First-principles data

the reaction RuF3* → RuF2* + F* on Ru/Si-terminated CsCl-type RuSi(110) | rev-vdW-DF2 (remark: this method missed its lab check) | energy barrier for the surface reaction from the adsorbed initial state: 0.28 eV
amorphous SiO2 functionalized with Si-CH3 at 4.1 groups per nm², etch step (*O)2Si(CH3)2 + HF(g) + HF(g) → (*O)2SiF(CH3) + CH4(g) + HF(g) (HF replacing CH3, with a second HF as the proton's relay), at the silicon atom that originally has 1.64 and 1.65 Å Si-O bonds and 1.84 and 1.85 Å Si-C bonds, losing the 1.85 Å bond, 1.45 nm² per cell | HSE06-D3(BJ)//r2SCAN+rVV10 (remark: r2SCAN+rVV10 missed its lab check on barriers; may include the release of crowding strain; one patch of a glass that a learned potential made; one site of one small amorphous model) | reaction barrier measured from the adsorbed initial state: 2.18 eV | relative TS energy (separated reactants = 0): 1.34 eV | backward barrier from the surface-bound products: 3.36 eV
gaseous O2⁻, doublet, anion of: oxygen | ωB97X-D3(BJ) | Hirshfeld partial charge on each oxygen atom: -0.50 e | spin population (Hirshfeld) of each oxygen atom: 0.50
the gas-phase dissociation InCl(OMe) → In(OMe) + Cl | CCSD(T)//ωB97X-D3(BJ) (remark: not checked against measurements) | bond dissociation energy at 0 K: 1.91 eV
gaseous IrCl3Br, name: bromotrichloroiridium | CCSD(T)//ωB97X-D3(BJ) (remark: not checked against measurements; a ground state's spin is unsure) | VIE: 10.24 eV | adiabatic ionization energy: 9.15 eV | electron affinity (vertical): 4.38 eV | adiabatic EA: 4.63 eV
Pca2₁ Hf0.5Zr0.5O2 with 6.25% Sc on cation sites, compensated by vacancies on 1.56% of O sites, (111) film, biaxial strain ε = +3%, one quasi-random cation arrangement in a Hf15Zr15Sc2O63 cell | r2SCAN+rVV10 | effective coordination number (ECN) of Sc: 5.9 | mean Sc bond length: 2.138 Å | effective coordination number (ECN) of Hf: 6.5 | mean Hf bond length: 2.140 Å | effective coordination number (ECN) of Zr: 6.4 | mean Zr bond length: 2.148 Å
amorphous In-Ga-Zn oxide (In:Ga:Zn = 3:1:1), Ga atom (with a share of the trapped electrons; neighbours O at 1.78, 1.92 and 2.02 Å; nearest metal Ga at 2.34 Å; 3.4 Å from the defect) at interstitial H (charge -1; as a hydroxyl; nearest metals Ga at 2.5 Å, In at 2.7 Å, In at 3.0 Å, In at 3.0 Å and In at 3.3 Å) | r2SCAN ΔSCF (remark: not checked against measurements; a learned potential made the glass; it may ionize in a larger cell; metals trap two of the electrons, and in HSE06 such forms are almost never as stable as charge +1; includes a lasting rearrangement of the glass; without the cell's charged background, about 0.2 eV higher per unit of positive charge) | E_B(Ga 2p) − ⟨E_B(Ga 2p, defect-free film)⟩: -0.87 eV
XeF2 adsorbed on Si0.5Ge0.5(100)-(2×1), with one H on each dimer atom, coverage 0.82 per nm², reacted: split into Xe (unbound), F (on Si) and F (on Ge), 2 Xe-F bonds opened | r2SCAN+rVV10 (remark: not checked against measurements; one random arrangement of the alloy; other products may be lower) | ΔE_ads, reactive, from the gas phase (exothermic < 0): -5.90 eV